Computed values

Task: estimate the HSE06 result for Co2Sn3 (P-3m1).
Answer: electronic DOS in a window of about ±0.2 eV centered on the Fermi energy 0.275 states/eV per atom

Q: What does MS0 give for Mg3SSe2 (#71)?
A: The median energy of optical transitions is 6.825 eV.

Task: estimate the SevenNet-0+D3(BJ) (machine-learned potential) result for Cd2InSbO6 (#146) (with the lattice vectors of Mg2InSbO6).
Answer: bulk modulus B 248 GPa

Task: estimate the LC-ωPBE result for Cu2ZnSiSSe3 (Cm).
Answer: theoretical E_g^dir 6.477 eV and median energy of optical transitions 11.38 eV

Task: estimate the LDA result for Ni3In2Sn3 (#166).
Answer: volume per atom 18.0 Å^3/atom

Q: What does HSE06 give for ordered Sc0.25Al0.75N (#215)?
A: The theoretical E_g^dir is 4.891 eV.

Task: estimate the MACE-MPA-0 (machine-learned potential) result for IrAgCu2Al4 (P3m1).
Answer: formation energy per atom -0.34 eV per atom

Q: What does PET-OMAD-S (machine-learned potential) give for AlGaTe3 (#25)?
A: The lowest Γ-point phonon frequency excluding acoustic modes (imaginary reported as negative) is 29.63 cm^-1.